Relaxed structures from a DFT study of RhO adsorbed on Rh(100)

They can include metastable forms and reference structures, such as a clean host or a free molecule. Learned potentials proposed many of the starting structures, and made any amorphous part.

A slab (ORh81), relaxed in rev-vdW-DF2 with the first 48 atoms held:
82
Lattice="10.7803 0 0 0 10.7803 0 0 0 25" pbc="T T F"
Rh 0 0 6
Rh 2.695 0 6
Rh 5.39 0 6
Rh 8.085 0 6
Rh 0 2.695 6
Rh 2.695 2.695 6
Rh 5.39 2.695 6
Rh 8.085 2.695 6
Rh 0 5.39 6
Rh 2.695 5.39 6
Rh 5.39 5.39 6
Rh 8.085 5.39 6
Rh 0 8.085 6
Rh 2.695 8.085 6
Rh 5.39 8.085 6
Rh 8.085 8.085 6
Rh 1.347 1.347 7.906
Rh 4.043 1.347 7.906
Rh 6.738 1.347 7.906
Rh 9.433 1.347 7.906
Rh 1.347 4.043 7.906
Rh 4.043 4.043 7.906
Rh 6.738 4.043 7.906
Rh 9.433 4.043 7.906
Rh 1.347 6.738 7.906
Rh 4.043 6.738 7.906
Rh 6.738 6.738 7.906
Rh 9.433 6.738 7.906
Rh 1.347 9.433 7.906
Rh 4.043 9.433 7.906
Rh 6.738 9.433 7.906
Rh 9.433 9.433 7.906
Rh 0 0 9.811
Rh 2.695 0 9.811
Rh 5.39 0 9.811
Rh 8.085 0 9.811
Rh 0 2.695 9.811
Rh 2.695 2.695 9.811
Rh 5.39 2.695 9.811
Rh 8.085 2.695 9.811
Rh 0 5.39 9.811
Rh 2.695 5.39 9.811
Rh 5.39 5.39 9.811
Rh 8.085 5.39 9.811
Rh 0 8.085 9.811
Rh 2.695 8.085 9.811
Rh 5.39 8.085 9.811
Rh 8.085 8.085 9.811
Rh 1.347 1.347 11.723
Rh 4.042 1.348 11.73
Rh 6.737 1.347 11.732
Rh 9.432 1.347 11.721
Rh 1.347 4.036 11.72
Rh 9.42 4.039 11.726
Rh 4.051 4.052 11.746
Rh 1.34 6.738 11.721
Rh 4.027 6.738 11.738
Rh 6.742 6.738 11.74
Rh 9.437 6.738 11.713
Rh 1.347 9.439 11.72
Rh 4.051 9.424 11.746
Rh 9.42 9.436 11.726
Rh 6.724 4.049 11.753
Rh 6.724 9.426 11.753
Rh 2.638 5.376 13.547
Rh 10.776 5.381 13.542
Rh 2.638 8.099 13.547
Rh 10.776 8.094 13.542
Rh 0 0.003 13.55
Rh 2.685 0.007 13.554
Rh 5.381 0.012 13.556
Rh 8.095 0.008 13.555
Rh 0 2.692 13.55
Rh 2.685 2.688 13.554
Rh 5.381 2.683 13.556
Rh 8.095 2.687 13.555
Rh 8.146 5.365 13.585
Rh 8.146 8.111 13.585
Rh 5.34 5.328 13.686
Rh 5.339 8.148 13.686
O 4.944 6.738 15.055
Rh 6.882 6.738 15.271

A slab (ORh81), relaxed in rev-vdW-DF2 with the first 48 atoms held:
82
Lattice="10.7803 0 0 0 10.7803 0 0 0 25" pbc="T T F"
Rh 0 0 6
Rh 2.695 0 6
Rh 5.39 0 6
Rh 8.085 0 6
Rh 0 2.695 6
Rh 2.695 2.695 6
Rh 5.39 2.695 6
Rh 8.085 2.695 6
Rh 0 5.39 6
Rh 2.695 5.39 6
Rh 5.39 5.39 6
Rh 8.085 5.39 6
Rh 0 8.085 6
Rh 2.695 8.085 6
Rh 5.39 8.085 6
Rh 8.085 8.085 6
Rh 1.347 1.347 7.906
Rh 4.043 1.347 7.906
Rh 6.738 1.347 7.906
Rh 9.433 1.347 7.906
Rh 1.347 4.043 7.906
Rh 4.043 4.043 7.906
Rh 6.738 4.043 7.906
Rh 9.433 4.043 7.906
Rh 1.347 6.738 7.906
Rh 4.043 6.738 7.906
Rh 6.738 6.738 7.906
Rh 9.433 6.738 7.906
Rh 1.347 9.433 7.906
Rh 4.043 9.433 7.906
Rh 6.738 9.433 7.906
Rh 9.433 9.433 7.906
Rh 0 0 9.811
Rh 2.695 0 9.811
Rh 5.39 0 9.811
Rh 8.085 0 9.811
Rh 0 2.695 9.811
Rh 2.695 2.695 9.811
Rh 5.39 2.695 9.811
Rh 8.085 2.695 9.811
Rh 0 5.39 9.811
Rh 2.695 5.39 9.811
Rh 5.39 5.39 9.811
Rh 8.085 5.39 9.811
Rh 0 8.085 9.811
Rh 2.695 8.085 9.811
Rh 5.39 8.085 9.811
Rh 8.085 8.085 9.811
Rh 1.347 1.347 11.737
Rh 4.04 1.347 11.735
Rh 9.435 1.347 11.735
Rh 1.347 4.041 11.731
Rh 4.043 4.042 11.726
Rh 6.738 4.045 11.735
Rh 9.433 4.042 11.726
Rh 1.347 6.738 11.725
Rh 4.044 6.738 11.731
Rh 6.738 6.738 11.737
Rh 9.431 6.738 11.731
Rh 1.347 9.434 11.731
Rh 4.043 9.433 11.726
Rh 6.738 9.431 11.735
Rh 9.433 9.433 11.726
Rh 6.738 1.347 11.75
Rh -0.001 2.702 13.554
Rh 2.696 2.702 13.554
Rh 5.368 2.717 13.611
Rh 8.107 2.717 13.611
Rh 0.002 5.393 13.554
Rh 2.693 5.393 13.554
Rh 5.383 5.389 13.554
Rh 8.092 5.389 13.554
Rh 0.002 8.083 13.554
Rh 2.693 8.083 13.554
Rh 5.383 8.086 13.554
Rh 8.092 8.086 13.554
Rh -0.001 10.773 13.554
Rh 2.696 10.773 13.554
Rh 5.368 10.758 13.611
Rh 8.107 10.758 13.611
Rh 6.737 1.347 15.234
O 6.735 1.345 16.928

A slab (ORh81), relaxed in rev-vdW-DF2 with the first 48 atoms held:
82
Lattice="10.7803 0 0 0 10.7803 0 0 0 25" pbc="T T F"
Rh 0 0 6
Rh 2.695 0 6
Rh 5.39 0 6
Rh 8.085 0 6
Rh 0 2.695 6
Rh 2.695 2.695 6
Rh 5.39 2.695 6
Rh 8.085 2.695 6
Rh 0 5.39 6
Rh 2.695 5.39 6
Rh 5.39 5.39 6
Rh 8.085 5.39 6
Rh 0 8.085 6
Rh 2.695 8.085 6
Rh 5.39 8.085 6
Rh 8.085 8.085 6
Rh 1.347 1.347 7.906
Rh 4.043 1.347 7.906
Rh 6.738 1.347 7.906
Rh 9.433 1.347 7.906
Rh 1.347 4.043 7.906
Rh 4.043 4.043 7.906
Rh 6.738 4.043 7.906
Rh 9.433 4.043 7.906
Rh 1.347 6.738 7.906
Rh 4.043 6.738 7.906
Rh 6.738 6.738 7.906
Rh 9.433 6.738 7.906
Rh 1.347 9.433 7.906
Rh 4.043 9.433 7.906
Rh 6.738 9.433 7.906
Rh 9.433 9.433 7.906
Rh 0 0 9.811
Rh 2.695 0 9.811
Rh 5.39 0 9.811
Rh 8.085 0 9.811
Rh 0 2.695 9.811
Rh 2.695 2.695 9.811
Rh 5.39 2.695 9.811
Rh 8.085 2.695 9.811
Rh 0 5.39 9.811
Rh 2.695 5.39 9.811
Rh 5.39 5.39 9.811
Rh 8.085 5.39 9.811
Rh 0 8.085 9.811
Rh 2.695 8.085 9.811
Rh 5.39 8.085 9.811
Rh 8.085 8.085 9.811
Rh 1.352 1.343 11.726
Rh 9.44 1.337 11.723
Rh 1.342 4.046 11.722
Rh 4.043 4.043 11.745
Rh 9.423 4.038 11.732
Rh 1.346 6.739 11.724
Rh 4.039 6.743 11.722
Rh 6.742 6.733 11.726
Rh 9.434 6.733 11.729
Rh 1.352 9.431 11.729
Rh 4.047 9.443 11.732
Rh 6.748 9.426 11.723
Rh 9.448 9.417 11.717
Rh 4.051 1.353 11.773
Rh 6.73 1.355 11.753
Rh 6.732 4.035 11.772
Rh 0 2.698 13.547
Rh 5.387 8.085 13.547
Rh 2.641 2.703 13.552
Rh 8.138 2.693 13.596
Rh 0 5.39 13.555
Rh 2.682 5.403 13.554
Rh 5.383 5.444 13.552
Rh 8.099 5.398 13.558
Rh 0.003 8.082 13.555
Rh 2.695 8.085 13.555
Rh 8.092 8.085 13.552
Rh 5.392 10.726 13.597
Rh 0 10.774 13.552
Rh 2.687 10.766 13.557
Rh 8.102 10.764 13.57
Rh 5.303 2.782 13.674
Rh 6.766 1.32 15.306
O 5.459 2.626 15.548
